1. trigonal In2Al4P5Sb in P3m1: DFT (PBEsol) (remark: doubtful: the gap is so narrow that the bands may be inverted) average electron effective mass 0.36 m_e
2. tetragonal intermetallic CsRbCa2Bi2 in P4mm: QSGW computed E_gap 2.08 eV
3. monoclinic silver mercury indium telluride (AgHgInTe3) in Cm, Cm atomic arrangement with 57% mixed pairs: PET-OMat-S (machine-learned potential) energy relative to the Cm ordering with 71% unlike pairs 8.314 meV/atom
4. trigonal rubidium manganese vanadium fluoride (RbMnVF6) in P312: MACE-MPA-0 (machine-learned potential) bulk modulus K 25 GPa